Simulation summary

Calculations on ordered Hf0.2Ti0.8N in R-3m, #166 with DFT (PBEsol) yield a mean density of states in a window of roughly ±0.4 eV centred on E_F of 0.393 states/eV per atom.
With DFT (LDA), we obtain for a neutral Sn vacancy in Zr5CuSn3 in P63/mcm (36-atom cell) a mean density of states in a window of roughly ±0.4 eV centred on E_F of 0.900 states/eV per atom.
Calculations on Pb substituting for Mg (site 2 of 3) in Mg7Li in P-6m2 (1 in 21) with DFT (PBEsol) yield a mean density of states in a window of roughly ±0.4 eV centred on E_F of 0.372 states/eV per atom.
Calculations on Mo3ReS8 in Pmm2 with PBE+D3(BJ) yield a mean density of states in a window of roughly ±0.4 eV centred on E_F of 0.240 states/eV per atom, a G_H of 42.91 GPa, a modulus of elasticity (Hill average) of 102.9 GPa and a Voigt-Reuss-Hill Poisson ratio ν_VRH of 0.199.
With BLYP, we obtain for V_Ba× in Ba2TiTaO6 in P4/mmm, #123 (30-atom cell) a mean density of states in a window of roughly ±0.4 eV centred on E_F of 0.131 states/eV per atom.
With DFT (PBEsol), we obtain for MnFe2NiB2 in Fmm2, #42 a mean density of states in a window of roughly ±0.4 eV centred on E_F of 0.732 states/eV per atom, an electron spin polarization in an energy window around E_F of 7.04 % and a largest atomic spin magnetic moment of 1.939 μ_B.
With DFT (r2SCAN), we obtain for Hf3CN2 in P6322 a mean density of states in a window of roughly ±0.4 eV centred on E_F of 0.251 states/eV per atom.
Calculations on V_O× (next to 2 Hf and 1 Ti) in Hf2WTiO8 in Cmmm, #65 (24-atom cell) with DFT (PBEsol) yield a mean density of states in a window of roughly ±0.4 eV centred on E_F of 0.529 states/eV per atom.